First-principles data

crystal; symmetry; method; bulk modulus [GPa]; observed
InAl2NP2; #44; DFT (PBEsol); 100; -
Cd5S3SeTe; #44; PET-OMAD-S (machine-learned potential); 54; -
MgYSc2O; #123; DFT (PBEsol); 83; -
GaAl4As2N3; #5; PET-OMAD-S (machine-learned potential); 125; -
MgO (magnesia); #176; PET-OMAD-S (machine-learned potential); 93; MgO (phase not stated): bulk modulus 163.9 GPa (single crystal, 173 K, from single-crystal elastic constants)
Li12Bi3Sb; #221; MACE-MPA-0 (machine-learned potential); 28; -
Sr2SbBr; I41/amd; optB88-vdW; 28; -
Hf2ZrRh; #123; PET-OMAD-S (machine-learned potential); 119; -